r2SCAN predicts that zinc impurity at the CSL Σ5 (310)[001] symmetric tilt boundary in fcc copper (Cu-site substitution, d = 2.1 Å from the GB plane, GB area per solute 0.81 nm²) (remark: this method missed its lab check) has an energy change on moving the solute from a substitutional site in bulk Cu to the segregation site of -0.04 eV.